DFT results

Formula, Symmetry, System, Method, Remark, Result
the gas-phase insertion SiH2Cl2 + SiCl2 → SiHCl2SiHCl2, -, -, PBE0-D3(BJ)//ωB97X-D3(BJ), the same calculation in ωB97M-V missed its lab check on activation energies, "activation enthalpy at 298 K (from separated reactants, singlet path) 45.6 kJ/mol"
amorphous phase of In-Ga-Zn-O with 1:3:2 cation stoichiometry, -, "O atom (bonded to 1 In, 1 Ga and 1 Zn; to 1 In, 2 Ga and 1 Zn without the defect; 3.07 Å from the defect) at an O vacancy (charge +2; the missing O was bonded to 1 In, 1 Ga and 1 Zn; nearest metals Zn at 2.4 Å, In at 2.5 Å, Ga at 2.8 Å, Zn at 3.1 Å and Zn at 3.3 Å)", HSE06 on r2SCAN geometries, such values missed their lab check; a learned potential made the glass, quadrupole coupling C_Q of ¹⁷O -3.82 MHz
InGaZnO4 (indium gallium zinc oxide), "P2/m, monoclinic", "O–Sn complex (O_{i}–Sn_{Ga}), Ga and Zn ordered in rows, charge -1, atom: Sn with 6 O at 1.93 to 2.17 Å, part of the defect", PBEsol ΔSCF on r2SCAN geometries, "such values missed their lab check, which had only other elements", core-level Sn 3d binding-energy shift (relative to Sn on Ga's site at charge +1) -1.56 eV
decomposition of chemisorbed or physisorbed SiCl3N(CH3)2 to surface-bound SiCl2N(CH3)2 and Cl on Ni/Si-terminated NiSi(111), -, -, harmonic transition-state theory on RPBE//rev-vdW-DF2, the saddle is mainly another motion than the bond's breaking, "log10 of the backward rate constant in s⁻¹ (300 °C, per site at unit coverages) -6.0; log10 of the reaction probability per collision from the gas (300 °C) -16.1"